Simulation summary

DFT (r2SCAN) run on NaAuBaTeSe (P2), [010] axis strained uniaxially by -2.4% finished: longest distance from Na to its first shell of neighbours = 3.373 Å, mean transverse strain = 0.964 %
DFT (r2SCAN) run on Na2Ga2O2SSe (Pm), ε_biax = +1% in the (001) plane finished: longest distance from Na to its first shell of neighbours = 2.387 Å, strain normal to the (001) plane = -0.877 %
hybrid DFT (HSE06) run on RbNa2H3 (Immm) finished: longest distance from Na to its first shell of neighbours = 2.388 Å
DFT (r2SCAN) run on Ba6NaCd2In3 (Immm), ε_biax = +2% in the (010) plane finished: longest distance from Na to its first shell of neighbours = 4.266 Å, strain normal to the (010) plane = -1.856 %
hybrid DFT (HSE06) run on CsNa2Bi (Pmmn), [010] axis strained uniaxially by -1% finished: longest distance from Na to its first shell of neighbours = 3.288 Å
DFT (r2SCAN) run on Na2PbI4 (Cmmm), ε_biax = -1.2% in the (001) plane finished: longest distance from Na to its first shell of neighbours = 3.234 Å, strain normal to the (001) plane = 0.719 %
DFT (r2SCAN) run on Na2BeGeSe3S (P1), ε_biax = -1.5% in the (001) plane finished: longest distance from Na to its first shell of neighbours = 2.939 Å, strain normal to the (001) plane = 1.168 %
hybrid DFT (HSE06) run on Na2AuCoO4 (Cm), ε_biax = -0.75% in the (100) plane finished: longest distance from Na to its first shell of neighbours = 2.606 Å, strain normal to the (100) plane = 0.113 %
DFT (r2SCAN) run on NaIn2I3 (Immm), ε_biax = -4.5% in the (010) plane finished: longest distance from Na to its first shell of neighbours = 3.471 Å, strain normal to the (010) plane = 1.331 %
DFT (r2SCAN) run on ordered K0.5Na0.5TlI2 (P2/m), [100] axis strained uniaxially by -3% finished: longest distance from Na to its first shell of neighbours = 3.356 Å, mean transverse strain = 1.093 %
DFT (r2SCAN) run on NaAl2S3I (Cm), -2.25% biaxial strain in the (001) plane finished: longest distance from Na to its first shell of neighbours = 2.791 Å, strain normal to the (001) plane = 1.515 %